[DD-RSH-CAM] AlSb [F-43m], Au on Al's site (remark: this charge state isn't settled): nearest-neighbour distance dNN of Au (neighbour: Sb), charge +1 = 2.66 angstrom, displacement of Au from the lattice site in charge state +1 = 0.10 angstrom